Computed values

Crystal  Space group  System  Theory  Remark  Result
AgKRbP  P2_1/m  neutral antisite K on the Rb sublattice, 32-atom cell, chemical potentials of the pure elements  MACE-MPA-0+D3(BJ) (machine-learned potential)  -  ΔEf -0.10 eV
LaIrAuGa2  P4/nmm  -  vdW-DF-C09  -  density of states within about 0.2 eV of the Fermi energy 0.703 states/eV per atom
Ag2ZnSnS2Te2  Fmm2  V_S^× center, 32-atom supercell, referenced to the pure elements  r2SCAN  -  ΔEf 1.79 eV
In2Al6P5As3  P3m1  V_In^× center (next to 4 P), calculated in a cell of 64 atoms  r2SCAN  -  mean outward displacement of first-shell atoms from the defect site -0.172 Å; maximum atomic displacement in the host lattice 0.264 Å
PtPd  P-6m2  Pd_Pt^× center, calculated in a cell of 36 atoms  rev-vdW-DF2  -  density of states within about 0.4 eV of the Fermi energy 1.752 states/eV per atom
imiterite (Ag2HgS2)  P2_1/c  (010)-oriented surface, film 3.9 angstroms in thickness  r2SCAN  -  surface energy per unit area 0.54 J m-2
(001)-oriented Au6Cu5 surface  Immm  film 5.9 angstroms in thickness  HSEsol  -  calculated band gap 0.00 eV
Pt2AgTe3  P-3m1  -  PBEsol  -  lowest optical phonon frequency at Γ (imaginary shown as negative) 51.00 cm-1
HfTi3Al2  P-3m1  V substituting for Hf, 1 in 6  r2SCAN  -  density of states within about 0.4 eV of the Fermi energy 0.917 states/eV per atom
Be2Zn5Hg3Te10  Pm  -  r2SCAN  -  crystallographic density Dx 6.293 g/cc; nearest-neighbor distance averaged over all atoms 2.614 Å; cell length a 7.553 Å; cell parameter along the b axis 4.356 Å; unit cell dimension c 18.01 Å; angle between the a and c axes of the conventional cell 98.18 degrees
Fe2Co3  -  (0001)-oriented film, ~8 Å thick ({111} of the parent cubic lattice)  LDA  -  WF 4.66 eV
BaRhPdSb2  -  (100)-oriented film, roughly 9 angstroms thick, using the ordered phase's crystallographic axes, outermost rhodium atoms replaced by nickel  HSE06  doubtful  density of states within about 0.2 eV of the Fermi energy 0.404 states/eV per atom
Lu3NiGa2In2Ge  Amm2  -  PET-OMat-S (machine-learned potential)  -  isotropic shear modulus μ (Hill approximation) 49.70 GPa; VRH-averaged elastic modulus E 122.8 GPa; highest zone-center phonon frequency of the computed cell 198.4 cm-1; mixing enthalpy with respect to P-62m Lu3NiGa2Ge3 and P-62m Lu3NiGa2In3 3.525 meV/atom; ν (Hill average) 0.236; speed of sound (longitudinal, polycrystalline) 3.913 km s⁻¹
CaPd2Zn2  P4/mbm  -  PBEsol  -  density of states within about 0.4 eV of the Fermi energy 0.338 states/eV per atom
La2ScPt4Ga3  P-4m2  Sc_Pt^× center (site 2 of 3), 30-atom supercell, referenced to the pure elements  BEEF-vdW  doubtful: it includes the strain energy of another functional's geometry  ΔEf 0.90 eV
ZrCd  P4/nmm  -  PET-OMAD-S (machine-learned potential)  -  cell volume per atom 21.0 Å3/atom
(001)-oriented SbP5 surface  P2_1/m  film 5.4 angstroms in thickness  SG4  doubtful: it includes the strain energy of another functional's geometry  surface energy per unit area 0.35 J m-2
(10-10)-oriented Sc2Pt3Sn surface  P-3m1  film 11.9 angstroms in thickness  HSE06  doubtful: it includes the strain energy of another functional's geometry  surface energy per unit area 1.22 J m-2
(101)-oriented ScV2Ga4 surface  I4/mmm  film 4.0 angstroms in thickness  LDA  doubtful: it includes the strain energy of another functional's geometry  surface energy per unit area 1.71 J m-2
(110)-oriented BaCa3Ge2 surface  Pmc2_1  film 8.6 angstroms in thickness  r2SCAN+D3(BJ)  -  electron affinity 1.99 eV
Ti10Ga6N  P-31m  Sn_Ti center (site 1 of 3), 1 out of 20  HSE06  -  density of states within about 0.4 eV of the Fermi energy 0.594 states/eV per atom
(100)-oriented Pt3Pd7 surface  C2/m  film 13.7 angstroms in thickness  MS-PBEl  doubtful: it includes the strain energy of another functional's geometry  surface energy per unit area 1.93 J m-2
PtIn6  P4/mmm  V_Pt^× center, calculated in a cell of 28 atoms  OFR2  -  density of states within about 0.4 eV of the Fermi energy 0.469 states/eV per atom
(100)-oriented TiGeO4 surface  C2/m  film 9.3 angstroms in thickness  r2SCAN  -  ionization potential 6.43 eV